Calculated properties

Task: estimate the GGA-PBE result for Ca2PbSnO6 in C2/m.
Answer: hole eff. mass (directional harmonic avg.) 1.591 m0

Q: What does GGA-PBEsol give for a free-standing 2D crystal of CPH6F?
A: The hole eff. mass (directional harmonic avg.) is 3.075 m0.

Task: estimate the PBE+U result for GeZr2O6 in C222 (remark: doubtful).
Answer: hole eff. mass (directional harmonic avg.) 3.140 m0

Q: What does GGA-PBEsol give for SrCdS2O8 in Amm2 (remark: doubtful)?
A: The hole eff. mass (directional harmonic avg.) is 3.784 m0.

Q: What does GGA-PBEsol give for LiBiO3 in R-3c (remark: doubtful)?
A: The hole eff. mass (directional harmonic avg.) is 2.625 m0.

Task: estimate the PBE+D3 result for Ge4N4OS in Cm (+1% uniaxial strain along [010]).
Answer: hole eff. mass (directional harmonic avg.) 2.067 m0

Q: What does GGA-PBEsol give for ordered Hf0.25Ti0.75O2 in P2?
A: The hole eff. mass (directional harmonic avg.) is 1.973 m0.

Q: What does GGA-PBEsol give for ZrSi5C6 in P31m?
A: The hole eff. mass (directional harmonic avg.) is 1.086 m0.

Q: What does GGA-PBEsol give for LaYSc2O6 in Fm-3m (on the lattice of LaYAl2O6)?
A: The hole eff. mass (directional harmonic avg.) is 0.633 m0.

Task: estimate the GGA-PBEsol result for BaCaTi2O6 in P4/mmm (+0.75% biaxial strain in the (001) plane) (remark: doubtful).
Answer: hole eff. mass (directional harmonic avg.) 1.148 m0

Q: What does DFT-LDA give for Ge4S2SeTe in Pm?
A: The hole eff. mass (directional harmonic avg.) is 0.681 m0.

Task: estimate the GGA-PBE result for GaB2P3 in Cmc21 (-1.2% biaxial strain in the (100) plane) (remark: doubtful: the gap is so narrow that the bands may be inverted).
Answer: hole eff. mass (directional harmonic avg.) 0.326 m0

Task: estimate the PBE+D3(BJ) result for AgCuO in Cmcm (+3% biaxial strain in the (100) plane, other dimensions held).
Answer: hole eff. mass (directional harmonic avg.) 0.948 m0

Task: estimate the r²SCAN result for TiSiO4 in Cmmm.
Answer: hole eff. mass (directional harmonic avg.) 1.750 m0

Q: What does r²SCAN+D3(BJ) give for ordered In0.5Ga0.5S in P3m1?
A: The hole eff. mass (directional harmonic avg.) is 0.401 m0.

Task: estimate the DFT-LDA result for KScHf2O6 in Amm2.
Answer: hole eff. mass (directional harmonic avg.) 1.775 m0

Q: What does GGA-PBEsol give for KCaLuH6 in P-6m2?
A: The hole eff. mass (directional harmonic avg.) is 0.770 m0.

Q: What does GGA-PBE give for ordered WSe0.25Te1.75 in P3m1 (remark: doubtful)?
A: The hole eff. mass (directional harmonic avg.) is 1.244 m0.

Q: What does GGA-PBE give for HfSi3C4 in P3m1?
A: The hole eff. mass (directional harmonic avg.) is 2.363 m0.

Q: What does DFT-LDA give for In2GaAlP4 in P-4m2 (+0.5% biaxial strain in the (001) plane)?
A: The hole eff. mass (directional harmonic avg.) is 0.194 m0.

Task: estimate the r²SCAN+rVV10 result for SnHfO3 in R-3 (+3% biaxial strain in the (0001) plane, other dimensions held).
Answer: hole eff. mass (directional harmonic avg.) 0.597 m0, E_strained − E_unstrained 20.23 meV per atom and mean in-plane stress (negative in compression) 6.366 GPa

Q: What does GGA-PBE give for SrZrO3 in Cm (remark: doubtful)?
A: The hole eff. mass (directional harmonic avg.) is 7.788 m0.

Q: What does GGA-PBEsol give for Cd2GeSiN4 in P21?
A: The hole eff. mass (directional harmonic avg.) is 1.108 m0.

Q: What does PBE+D4 give for In3AlGa2P6 in P31m (-1% biaxial strain in the (0001) plane)?
A: The hole eff. mass (directional harmonic avg.) is 0.253 m0.